First-principles data

Q: What does DFT-HSE06 give for rhombohedral Al<sub>2</sub>CaAs<sub>2</sub>O<sub>7</sub> (#155)?
A: The calculated least direct gap is 5.66 eV and the calculated band gap with spin-orbit coupling is 5.54 eV.

Q: What does DFT-r2SCAN give for orthorhombic ScGe (scandium monogermanide) (#63)?
A: The mean Bader basin volume (Sc) is 12.3 Å³ and the mean Bader basin volume (Ge) is 26.1 Å³.

Task: estimate the DFT-r2SCAN result for Pd3Pt2Sb2 (C2/m).
Answer: colour CIELAB (L*) 79, colour CIELAB (a*) -1, colour CIELAB (b*) 2 and colour CIELAB (C*) 3

Task: estimate the DFT-r2SCAN result for monoclinic Cs2Rb3KF6 (C2/m).
Answer: distance to the next valence band 0.00 eV